Calculated properties

r2SCAN gives rhombohedral CaBa2Si2O6 (#166) an electron mass (in the ab plane) of 2.6 m_e and an electron mass (along c) of 0.67 m_e. r2SCAN predicts that Ba2Bi2O5 (P21/c) has an electron mass (normal to the ab plane) of 0.45 m_e, an electron mass (along a) of 0.77 m_e and an electron mass (along b) of 0.77 m_e. r²SCAN+U+rVV10 gives NiTeO4 (P2/m) an electron mass (along b) of 0.39 m_e, an electron mass (at 16° from [10−1]) of 0.52 m_e and an electron mass (at 9° from [101]) of 0.63 m_e. r2SCAN predicts that YCuZrS4 (Imma) has an electron mass (along b) of 0.23 m_e, an electron mass (along c) of 0.25 m_e and an electron mass (along a) of 0.28 m_e.